HfS₄Sn in C2/m by rev-vdW-DF2 => volume 22.7 Å³ per atom
CrMnTi₂Zr₂ in Cmcm by DFT (PBEsol) => energy of formation -0.07 eV per atom
Pt₅SbSc in P4/mmm, +2.4% [100] uniaxial strain by HISS+SOC => computed band gap 0.00 eV
stannite-type CuInMn₂Se₄, -0.5% [110] uniaxial strain by vdW-DF-C09 => largest spin moment on one atom 4.433 μB
BiNaO₆Ti₂ in C2/m by MACE-MPA-0 (machine-learned potential) => volume 15.9 Å³ per atom
Ag₈Zr in I4/mmm by r2SCAN meta-GGA => density of states within about 0.2 eV of the Fermi level 0.611 states/eV per atom
K₂S₆TaZr in Fm3̄m by DFT-LDA => volume 23.0 Å³ per atom
Ca₂Cu₂LaScSe₆ in Pm by r2SCAN meta-GGA (remark: doubtful) => mean electron mass 0.57 electron masses
AlAsC₂Mn₄ in P6̄m2, ferromagnetic by HSE03 => computed band gap 0.00 eV
Zn6Se4TeS in C222 by DFT (PBEsol) => hole mass (harmonic mean over directions) 0.251 m_e
Sc3BiO in Pm-3m, on the lattice of Sc3InO by HSE06 hybrid DFT => computed band gap 0.00 eV
CaGeHg₂ in Fm3̄m by DFT (PBEsol) (remark: doubtful: the cell is unstable against strain in DFT) => elastic constant C11 51.99 GPa, elastic constant C12 57.82 GPa, elastic constant C44 18.25 GPa
SeTe₂Zn₃ in C222, +1.5% biaxial strain parallel to (001), zero out-of-plane strain by HSE06 hybrid DFT => mean electron mass 0.09 electron masses
Ga₂In₂NSb₃ in R3̄m by r2SCAN meta-GGA => density 7.158 g/cm³, mean distance to the nearest neighbour 2.681 Å, lattice constant a 3.792 Å, lattice constant c 41.83 Å, mean distance from the N site to its 6 nearest neighbours 2.506 Å
O₁₂Sc₆W in R3̄, biaxially strained by -2.4% in the (0001) plane by HSE06 hybrid DFT => strain normal to the (0001) plane 1.888 %
Li2LaSbTe3S in Pm by HSE06 hybrid DFT => volume 28.3 Å³ per atom